DFT results

Within PBE, ordered InSb₀.₅As₀.₅ (space group I2₁2₁2₁, #24) is found to have a relative energy taking the P4̄m2 atomic ordering with 33% unlike-species pairs as zero of -4.062 meV per atom.